Computed values

Crystal & Space group & System & Theory & Remark & Result \\
\hline
ScFe6Ge6 & P6/mmm & no spin & r2SCAN & - & energy relative to the ferromagnetic start 616.4 meV per Fe atom \\
Ba$_{2}$ZrPbO$_{6}$ & #225 & under biaxial strain of -3% in the (001) plane & PBEsol & doubtful & hole mass (harmonic mean over directions) 1.219 m_e \\
WNb & #65 & keeping the TaNb lattice & optB86b-vdW & - & density of states within about 0.2 eV of the Fermi level 0.740 states/eV per atom; mean Fermi velocity 6.489 10⁵ m/s \\
ordered Mg$_{0.75}$Zn$_{0.25}$S & #221 & P = 6 GPa & HSE06 & - & computed smallest direct gap 1.539 eV \\